- NiSbTe in P213, (001) surface, 9.4 Å film: PBEsol surface energy 0.57 J/m2
- Ag10FeCu5 in I4mm, far pair: r²SCAN (remark: doubtful: the run may have ended in a false, metastable or unconverged electronic or spin state) interaction energy of the pair (negative for attraction) 0.159 eV
- MgCuIn4 in I4/mcm, Au substituting for Cu, 1 in 4: r²SCAN density of states within about 0.4 eV of the Fermi level 0.278 states/eV per atom
- InAl5N3As3 in Cm, P dopant on an As site (site 2 of 3), 1 in 9: r²SCAN substitution energy -0.45 eV
- ScNi2Pt3 in Cmmm: PBEsol volume 15.1 Å³/atom
- CuSn4 in P4/nbm, (101) surface, 8.6 Å film: PBEsol calculated band gap 0.00 eV
- PdZrAs2 in P4/nmm: r²SCAN lattice constant a 3.879 Å, lattice constant c 9.376 Å, density 8.180 g/cm³, mean distance to the nearest neighbour 2.697 Å, shortest distance between two atoms 2.589 Å
- Y2IrNi(100) slab in P2_1/m, 15.6 Å film: HSE12+SOC calculated band gap 0.00 eV
- SrZnBiH(11-20) slab in P3m1, 13.5 Å film: PBEsol calculated band gap 1.25 eV
- IrPt6Pd in P4/mmm, neutral missing Ir atom, 32-atom cell, from the pure elements: PET-OMAD-S (machine-learned potential) formation energy 0.50 eV
- PdNiZnIn(110) slab in F-43m, 4.3 Å film: vdW-DF-cx (remark: doubtful: it includes the strain energy of another functional's geometry) surface energy 1.31 J/m2
- Y4Ru4Ga in C2/m: mBEEF density of states within about 0.4 eV of the Fermi level 0.760 states/eV per atom